Y2TaNbO8 (P2), at 12 GPa
functional: PBE
lattice parameter along the a axis: 5.054 angstrom
cell length b: 5.306 angstrom
c-axis lattice parameter: 5.235 angstrom
theoretical density: 6.892 g/cc
⟨d_NN⟩: 1.963 angstrom
shortest O–X distance (X in the first shell): 1.850 angstrom

Ti5C3Si2 (C2/m), at 3 GPa
functional: LDA
lattice parameter along the a axis: 5.190 angstrom
cell length b: 2.997 angstrom
c-axis lattice parameter: 15.07 angstrom
theoretical density: 4.727 g/cc
⟨d_NN⟩: 2.183 angstrom
average distance from the Ti site to its first coordination shell: 2.088 angstrom

KLaZr2O6 (I-42m), at 4.5 GPa
functional: LDA
lattice parameter along the a axis: 5.605 angstrom
c-axis lattice parameter: 8.284 angstrom
theoretical density: 5.825 g/cc
⟨d_NN⟩: 2.156 angstrom
shortest La–X distance (X in the first shell): 2.386 angstrom
longest La bond length in the first coordination shell: 2.386 angstrom

CdMnSSe (R3m)
functional: PBEsol
lattice parameter along the a axis: 3.777 angstrom
c-axis lattice parameter: 18.72 angstrom
theoretical density: 5.996 g/cc
⟨d_NN⟩: 2.628 angstrom
shortest S–X distance (X in the first shell): 2.565 angstrom
longest S bond length in the first coordination shell: 2.719 angstrom